Si_Ni at the Σ3 (112)[1-10] STGB in CsCl-type NiAl, substitutional at a Ni site 1.3 Å from the GB plane, one solute per 0.80 nm²
functional: r2SCAN
remark: not checked against measurements
segregation energy from a substitutional site in bulk NiAl (negative if bound): -0.60 eV